First-principles data

compound; case; functional; remark; core-level In 3d binding-energy shift (relative to its element's mean in the defect-free film) [eV]
a-InGaZnO₄ (cooling rate 3 K/ps); "In atom (neighbours O at 2.09, 2.14, 2.19, 2.19, 2.29 and 2.32 Å; nearest metal Zn at 2.93 Å), undefected host, quenched structure no. 5"; LAK ΔSCF on r2SCAN geometries; "not checked against measurements; a learned potential made the glass"; -0.06